Compound; Symmetry; Case; Functional; Remark; Result; experiment
indium mononitride (InN); F-43m; (110) facet, 16.1 Å thick; MACE-MPA-0 (machine-learned potential); -; γ_surf 1.28 J/m^2; -
Ga2InAs3(100) surface; Imm2; 8.1 Å thick; DFT-PBEsol; -; E_vac − E_CBM 3.98 eV; -
ordered WS1.25Se0.75; Cm; neutral V_Se defect (site 2 of 3), calculated in a cell of 24 atoms; r2SCAN+D3(BJ); -; "mean radial shift ⟨Δr⟩ of the defect's first neighbours (negative if inward) -0.069 angstrom; maximum atomic displacement in the host lattice 0.086 angstrom"; -
BiMg(11-20) surface; P-6m2; 7.3 Å thick; DFT-PBEsol; -; "average nearest-neighbor distance ⟨dNN⟩ 3.045 angstrom; film thickness measured between the outermost atomic centers 5.849 angstrom; min. internuclear distance 3.010 angstrom"; -
orthorhombic dicalcium silicide; -; neutral V_Ca defect (3-fold site), calculated in a cell of 24 atoms; DFT-HSE06; doubtful: the moment doesn't fit the electron count, so bands are partly filled on this k-mesh; "calculated widest DOS gap near the Fermi level EF 0.579 eV; calculated energy gap between occupied and unoccupied states 0.000 eV; total spin moment per cell 1.75 μB; largest single-site spin moment (m_max) 0.266 μB"; undoped Ca2Si (Pnma): band gap = 0.9 eV (298 K)
ordered RuCl1.5Br1.5; Amm2; neutral Br_Cl defect (site 1 of 2), calculated in a cell of 32 atoms; rVV10; doubtful; density of states N(E) averaged over approximately EF ± 0.4 eV 0.599 states/eV per atom; -
AlIn2As2Sb; Imm2; -; DFT-HSE06; -; calculated minimum direct band gap 0.686 eV; -
Na4SSe; P4/mmm; (101) surface, 15.3 Å film; AM05; -; ionization energy 3.72 eV; -
InAsS4; P2/m; free-standing 2D crystal, N = 2 layers; DFT-PBE; doubtful; density of states N(E) averaged over approximately EF ± 0.2 eV 0.247 states/eV per atom; -
matlockite-type lanthanum oxide chloride(100) surface; -; 6.2 Å thick; PBE+D3(BJ); -; ionization energy 5.45 eV; -
CuAuNi2Fe2; Pm; -; DFT-r2SCAN; -; "density of states N(E) averaged over approximately EF ± 0.4 eV 0.770 states/eV per atom; degree of spin polarisation around EF -64.06 %; largest single-site spin moment (m_max) 3.045 μB"; -
ordered W0.5Mo0.5S1.25Se0.75; P3m1; -; r2SCAN+D3(BJ); -; "lattice constant a 3.215 angstrom; lattice parameter c 25.27 angstrom"; -